Calculated properties

transition-state theory on rev-vdW-DF2//r2SCAN+rVV10 run on clean Mo(110), dicarbonyl(methylcyclopentadienyl)(nitrosyl)molybdenum adsorbed on a full inhibitor layer of aniline (bound by aniline → C6H6N* + ½ H2; 2.6 per nm²), less one molecule per cell,, lateral cell area 1.54 nm², under 10 Pa of gas (remark: not checked against measurements; the adsorbed molecule has taken so much charge that it has all but reacted; with estimated vibrations) finished: common logarithm of the fraction of sites occupied by the intact molecule at equilibrium at 250 °C, disregarding reactions = 0.0
transition-state theory on ωB97M-V//r2SCAN+rVV10 run on amorphous SiO2 surface with an OH density of 4.1 nm⁻², tetrakis(dimethylamido)hafnium adsorbed on a full inhibitor layer of (dimethylamino)dimethyl(octyl)silane (bound by SiMe2(nOct)(NMe2) + H* → SiC10H23* + C2H7N; 2.8 per nm²), less one molecule per cell,, lateral cell area 1.45 nm², under 10 Pa of gas (remark: not checked against measurements; a better pose may have been missed; one patch of a glass that a learned potential made; the reference layer relaxed to a lower form; the slab has a lower form; with estimated vibrations) finished: common logarithm of the fraction of sites occupied by the intact molecule at equilibrium at 250 °C, disregarding reactions = -6.6
transition-state theory on rev-vdW-DF2//r2SCAN+rVV10 run on bare a-HfO2, (1-ethyl-1,4-cyclohexadiene)(ethylbenzene)ruthenium adsorbed, lateral cell area 1.19 nm², under 10 Pa of gas (remark: this method missed its lab check on desorption; one patch of a glass that a learned potential made) finished: common logarithm of the fraction of sites occupied by the intact molecule at equilibrium at 250 °C, disregarding reactions = -1.9
transition-state theory on ωB97M-V//r2SCAN+rVV10 run on amorphous Al2O3 surface with an OH density of 7.2 nm⁻², diethylzinc adsorbed on a full inhibitor layer of (dimethylamino)trimethylsilane (bound by SiMe3(NMe2) + H* → SiC3H9* + C2H7N; 2.7 per nm²), less one molecule per cell,, lateral cell area 1.11 nm², under 10 Pa of gas (remark: not checked against measurements; one patch of a glass that a learned potential made; the slab has a lower form; with estimated vibrations) finished: common logarithm of the fraction of sites occupied by the intact molecule at equilibrium at 250 °C, disregarding reactions = -2.1
transition-state theory on r2SCAN+rVV10 run on bare TiN(100), tris(acetylacetonato)rhodium adsorbed, 1.78 nm² cell, gas at 10 Pa (remark: not checked against measurements; crowded by its periodic images; the adsorbed molecule has a nearly broken bond) finished: common logarithm of the fraction of sites occupied by the intact molecule at equilibrium at 250 °C, disregarding reactions = 0.0
transition-state theory on r2SCAN+rVV10 run on clean Ru(0001), bis(ethylcyclopentadienyl)ruthenium adsorbed on a full inhibitor layer of (3-aminopropyl)triethoxysilane (bound by APTES → SiC9H22NO3* + ½ H2; 1.3 per nm²), less one molecule per cell,, lateral cell area 1.57 nm², under 10 Pa of gas (remark: not checked against measurements; with estimated vibrations) finished: common logarithm of the fraction of sites occupied by the intact molecule at equilibrium at 250 °C, disregarding reactions = 0.0
transition-state theory on rev-vdW-DF2//r2SCAN+rVV10 run on clean W(110), H2O adsorbed on a full inhibitor layer of isopropanol (bound by iPrOH → C3H7O* + ½ H2; 4.0 per nm²), lateral cell area 1.48 nm², under 10 Pa of gas (remark: r2SCAN+rVV10 missed its lab check on layers' densities and losses; includes a rearrangement of the surface) finished: common logarithm of the fraction of sites occupied by the intact molecule at equilibrium at 250 °C, disregarding reactions = -8.3
transition-state theory on r2SCAN+rVV10 run on clean Cu(111), Co(CO)3(NO) adsorbed on a full inhibitor layer of butanethiol (bound by BuSH → C4H9S* + ½ H2; 6.1 per nm²), lateral cell area 1.48 nm², under 10 Pa of gas (remark: not checked against measurements; with estimated vibrations) finished: common logarithm of the fraction of sites occupied by the intact molecule at equilibrium at 250 °C, disregarding reactions = -10.6
transition-state theory on r2SCAN+rVV10 run on Co(0001), with a full layer of H in fcc hollows, Mo(CO)6 adsorbed, 0.84 nm² cell, gas at 10 Pa (remark: not checked against measurements; another reaction may be faster) finished: common logarithm of the fraction of sites occupied by the intact molecule at equilibrium at 250 °C, disregarding reactions = -8.9
transition-state theory on r2SCAN+rVV10 run on amorphous MoO3 with 4.1 OH per nm² (a model of molybdenum's native oxide), MoO2Cl2 adsorbed on a full inhibitor layer of acetic acid (bound by AcOH + OH* → C2H3O2* + H2O; 4.1 per nm²), 1.46 nm² cell, gas at 10 Pa (remark: not checked against measurements; a structure isn't fully relaxed; one patch of a glass that a learned potential made; the reference layer relaxed to a lower form; with estimated vibrations) finished: common logarithm of the fraction of sites occupied by the intact molecule at equilibrium at 400 °C, disregarding reactions = -8.4
transition-state theory on rev-vdW-DF2//r2SCAN+rVV10 run on non-crystalline Si3N4 with 4.3 surface NH2 and 4.3 surface NH per square nanometer, triisobutylaluminium adsorbed, lateral cell area 2.33 nm², under 10 Pa of gas (remark: not checked against measurements; one patch of a glass that a learned potential made; the slab has a lower form) finished: common logarithm of the fraction of sites occupied by the intact molecule at equilibrium at 250 °C, disregarding reactions = -0.1